HSE06 predicts that RbNaTa2O6 in Pmm2, no. 25 has a computed bandgap energy of 3.73 eV.
PBEsol gives DyRhBi in P-62m (remark: 4f levels left out) a computed bandgap energy of 0.00 eV.